Simulation summary

We ran DFT (r2SCAN) on C substituting for Si at the metastable form of the coincidence interface of Si-terminated NiSi2(111) with N-terminated TiN(111) (one solute per 0.88 nm² of interface, lattice-matched at 7:12 surface cells with a 10.9° twist, mismatch strain of -2.8% and -2.8% taken up by TiN) (remark: this method missed its lab check; an idealized interface, with no sites tried inside the TiN; the clean interface may be only metastable; the conductor would break within itself first; the fracture surfaces are metastable) and found that its change in Griffith work of interfacial separation per solute atom (Rice-Wang, negative if embrittling), solute on the TiN fracture surface is -1.42 eV and its W_sep(segregated) − W_sep(clean) per unit area, solute on the TiN fracture surface is -0.26 J m-2. When the band of the O-H stretch of OH bonded to two Al (2 modes per cell) at the reacting site after the step O-H* + O-SiMe2(NMe2)* → (O)2SiMe2* + HNMe2 (earlier: SiMe2(NMe2)2 binds at O-H and loses NMe2 as HNMe2) on hydroxylated α-Al2O3(0001) surface with 15.3 bridging OH groups per nm² (1.4 nm² supercell) is calculated with r2SCAN+rVV10 (remark: such values missed their lab check in r2SCAN+rVV10; the product may have lower forms), the harmonic vibrational frequency of the band's lowest mode is 3852 cm^-1 and the harmonic vibrational frequency of the band's highest mode is 3868 cm^-1. When a freestanding [0001]-oriented nanowire, 1.24 nm in diameter, of palladium silicide in P-62m (modeled as a periodic Pd20Si10 cell of 30 atoms) is calculated with DFT (r2SCAN), the broken-bond fraction of the ideal bulk-truncated structure (bulk bonds ≤ 3.06 Å) is 21 % and the undercoordinated atom fraction (as cut, before relaxation) is 57 %. We ran PBEsol on r2SCAN geometries on an additional sodium atom in the amorphous Ru80P20 matrix (largest interstitial voids as initial sites, relaxed, arithmetic mean over sites) (remark: not checked against measurements; a learned potential made the glass) and found that its E_sol vs. bulk Na is 2.10 eV. We ran HSE06 on r2SCAN geometries on an O atom (bonded to 2 In and 2 Zn; 3.12 Å from the defect) at an O vacancy (charge +2; the missing O was bonded to 3 In; nearest metals In at 2.3 Å, In at 2.7 Å, In at 2.8 Å, Zn at 2.9 Å and Zn at 3.0 Å) in non-crystalline In-Zn oxide of metal composition In:Zn = 2:1 (remark: such values missed their lab check; a learned potential made the glass; includes a lasting rearrangement of the glass) and found that its NQCC C_Q for ¹⁷O is -1.64 MHz. When a Cl atom (in BCl; bonded to B) of the adsorbed product of the step O-H* + O-BCl2* → (O)2BCl* + HCl (earlier: BCl3 binds at O-H and loses Cl as HCl) on a-InGaZnO4 with OH coverage of 6.9 nm⁻² (coverage 0.86 × 10¹⁴ cm⁻²) is calculated with PBEsol ΔSCF on r2SCAN+rVV10 geometries (remark: its lab check passed, but had no case like this; one small patch, and a learned potential made the glass; the surface is metastable, as it has a lower form; the product may have lower forms), the Cl 2p3/2 core-level binding energy (CLBE, from the surface's pre-adsorption vacuum level, aligned to one measured peak) is 203.99 eV. We ran rev-vdW-DF2 on O2 adsorbed on Ir(111) precovered with 2.5 Me-amd per nm² (1.61 nm² cell, Me-amd: N,N'-dimethylacetamidinate) (remark: this method missed its lab check on clean surfaces; an adsorbed state may be short-lived) and found that its adsorption energy (negative values indicate binding) is -1.91 eV. We ran DFT (r2SCAN) on the Si-La pair (Si_Hf–La_Hf) in zircon-type hafnium orthosilicate (most stable geometry for each charge state) (remark: not checked against measurements) and found that its defect relaxation volume in charge state -2 at EF = E_VBM is 21.0 Å3 and its relaxation volume in charge state -2 with the Fermi level at the conduction band minimum is 13.1 Å3. We ran r2SCAN+rVV10 on rev-vdW-DF2 geometries on an ordered monolayer of the alcohol C4H10O (R-OH → RO* + H*, R = butyl, H* on a surface anion) on unfunctionalized GaN(10-10) (molecular coverage 3.04 nm⁻², 1 per periodic cell) (remark: not checked against measurements) and found that its average reaction energy per adsorbate (uncoated surface and gas as reference, negative = favourable) is -3.04 eV. We ran DD-PBE0 on HSE06 geometries on the S-In pair (S_Ge–In_Ge) in germanium (at the measured lattice, charge 0, spin 1/2, about C3v symmetry, nucleus: Ge with 4 Ge at 2.45 Å, 6.1 Å from the atom with the most spin, mean of 6 alike) (remark: the cell is far too small for this state; sensitive to the k-mesh; the isotropic part lacks core polarization) and found that its a_iso(⁷³Ge) is -17.4 MHz and its anisotropic ⁷³Ge hyperfine coupling constant b (A∥ = a + 2b) is -0.39 MHz. We ran DFT (r2SCAN) on boron at the coincidence-lattice interface between the (111) face of Rh and the (0001) face of Ti (A = 1.00 nm² per solute, coincidence lattice of 16:13 surface meshes, azimuthal rotation 13.9°, Ti strained by 1.6% and 1.6%) (remark: not checked against measurements; an idealized interface, with no sites tried inside the Ti; a lower structure may exist) and found that its minimum segregation energy over all sites, relative to an interstitial site in bulk Rh (negative if bound) is -0.24 eV. We ran r2SCAN+rVV10 on the band of the rock of CH3 bonded to O (6 modes per cell) at the reacting site after the step Hf-O-H* + Ti(OMe)4 → Hf-O-Ti(OMe)3* + MeOH (earlier: HfCl4 binds at O-H and loses Cl as HCl, then H2O replaces the grafted group's Cl with OH, releasing HCl (three times)) on α-cristobalite SiO2(101) with 4.9 single silanols per nm² (1.6 nm² cell) (remark: not checked against measurements; the product may have lower forms) and found that its infrared intensity per cell for polarization perpendicular to the surface is 24 km/mol. When polar orthorhombic (Pca21) ZrO2 with Ga on 3.12% of the cation sites and V on 3.12% of the cation sites (σ = 0, one Zr30GaVO64 SQS supercell, coherent polarization reversal with polar/spacer layer exchange) is calculated with DFT (LDA) (remark: the same calculation in r2SCAN+rVV10 missed its lab check; real films switch at far lower fields), the Ec (intrinsic, max. path slope, forward) is 6.7 MV/cm and the backward intrinsic coercive field (maximum-slope estimate from the switching path) is 6.2 MV/cm. When neodymium-doped wurtzite GaN (25% of cation sites) (cell relaxed to zero stress, single Ga36Nd12N48 SQS, all units switched together via the layered hexagonal phase) is calculated with DFT (PBEsol) (remark: the same calculation in r2SCAN+rVV10 missed its lab check; real films switch at far lower fields), the Ec (intrinsic, max. path slope, forward) is 27.8 MV/cm and the backward intrinsic coercive field (maximum-slope estimate from the switching path) is 26.3 MV/cm. When one He atom in non-crystalline CaMgSi2O6 (at one cell's bottleneck, in a ring of 2 Ca, 1 Mg, 1 Si and 4 O atoms, centred 1.98 Å from the nearest atom of the undisturbed glass, closest contact He to Ca 2.15 Å) is calculated with PBE0-D3(BJ) on r2SCAN+rVV10 geometries (remark: not checked against measurements; a learned potential made the glass), the Ea for permeation (highest transition state on the easiest route through the glass vs. the free gas) is 0.66 eV and the percolation barrier for diffusion through the glass, measured from the deepest site is 0.61 eV. We ran hybrid DFT (HSE06) on a missing nitrogen atom with 2 added hydrogen atoms near the interface of SiO2 with the polar faces of GaN (depth 1.3 Å in the GaN, Ga-polar (0001) face against SiO2, interface 1) (remark: one site in one model; the passivant doesn't stay bonded at the defect; the defect moves or rebonds away from this site; its depth differs with its charge) and found that its net magnetic moment (spin only) in charge state +4 is 1 Bohr magnetons and its largest atomic Hirshfeld spin population, on Ga, charge state +4 is 0.52 Bohr magnetons. When H_i in a-InGaSnZnO (In:Ga:Sn:Zn = 2:1:1:2) (site mean) is calculated with DFT (r2SCAN) (remark: a learned potential made the glass; not checked against measurements; leaves out levels buried in the valence band, so may be too shallow; some of its traps are shallow in r2SCAN, and may ionise in a larger cell), the εKS − ε_CBM for the occupied defect state, charge -1, hydroxyl with two trapped electrons beside it is -0.18 eV. When the gas-phase ion-pair formation e⁻ + Co(CO)2(NO)(NCMe) → Co(CO)(NO)(NCMe)⁻ (rearranged) + CO⁺ + e⁻ (NCMe: acetonitrile) is calculated with PBE0-D3(BJ)//ωB97X-D3(BJ) (remark: not checked against measurements; the double hybrid and the other functionals disagree), the thermodynamic threshold (T = 0 K) is 14.19 eV. We ran DFT (r2SCAN) on an O atom (bonded to 3 In and 1 Ga at 1.89 to 2.24 Å) in non-crystalline In-Ga oxide of metal composition In:Ga = 3:1 (pristine structure from quench run 8) (remark: such values missed their lab check; a learned potential made the glass) and found that its NQCC C_Q for ¹⁷O is 1.75 MHz and its electric field gradient asymmetry parameter is 0.43. We ran ωB97X-D3(BJ) on the gas-phase ligand-exchange reaction RuHCl3 + SiH4 → RuH2Cl2 + SiH3Cl and found that its length of the newly formed Ru–H bond in the first product is 1.54 Å, its Mayer bond order (MBO) of the newly formed Ru–H bond in the first product is 0.95, its Hirshfeld charge of Ru in the first product is 0.44 e, its newly formed Si–Cl bond distance in product 2 is 2.05 Å, its Mayer bond order of the new Si-Cl bond in the second product is 1.13 and its Hirshfeld charge on Si in the second product is 0.34 e. When Sn on Ba's site in rhombohedral BaTiO3 in R3m (with the pure elements as reservoirs) is calculated with r2SCAN with HSE06 band edges (remark: not checked against measurements), the defect formation enthalpy with the Fermi energy at midgap is 4.96 eV and the defect charge state q (EF at midgap) is 0.00 e. When the reaction La* + 3 Cl* + Htfac(g) → La vacancy + LaCl2(tfac)(g) + HCl(g) (tfac = trifluoroacetylacetonate) at a top La atom (originally bonded to 8 Cl) on LaCl3(10-10) surface (surface unit cell of 1.96 nm²) is calculated with r2SCAN+rVV10 (remark: this method missed its lab check on which materials etch), the net reaction energy per atom removed is 4.39 eV. We ran optB88-vdW//rev-vdW-DF2 on the reaction Al(CH3)2Cl* → Al(CH3)2* + Cl* on Al-terminated θ-CuAl2(001) precovered with 2.2 hfac per nm² (1.83 nm² cell, hfac: hexafluoroacetylacetonate) (remark: the same calculation in rev-vdW-DF2 missed its lab check on clean surfaces' barriers; the layer has a lower arrangement that the search missed; the surface itself rearranges; counts from the reactant's rearranged layer; the top may be too high, as its layer is in a higher form than the reactant's; the search may have missed a lower arrangement of the layer; it binds differently on the clean surface; the clean surface's cell may differ in width) and found that its transition-state energy relative to that on the clean surface, both referenced to the gas phase is 0.40 eV. When a shorted capacitor of tetragonal (P42/nmc) ZrO2 (100) between N-ended TiN(111) electrodes (8 cation planes thick, clamped to the polar phase's lattice, pseudocubic indices, fourfold axis in the plane along the polar phase's long axis, rock-salt TiN strained to fit the film, abrupt single-domain model) is calculated with HSE06 band edges on the r2SCAN+rVV10 line-up (remark: this method missed its lab check; an electrode reconstructed), the (φn,top + φn,bottom)/2 is 2.20 eV and the ΦBp (mean of top and bottom interfaces) is 3.54 eV.